{"formula": "tetragonal MgNiPtGa", "sg": "I-4m2", "xc": "r2SCAN meta-GGA", "width of the photon-energy range with hyperbolic dispersion [eV]": 0.00, "average interband ε₂ between 800 and 2500 nm": 25}
{"formula": "hexagonal BaNi2In9", "sg": "P6/mmm", "xc": "r2SCAN meta-GGA", "density of states at the Fermi level [per eV per atom]": 0.41}